## tetragonal hafnium cobalt nickel silicide (HfCoNiSi2) (space group I-4m2, No. 119)
SevenNet-l3i5 (machine-learned potential) results
remark: without LO-TO splitting
top optical phonon: 491 cm-1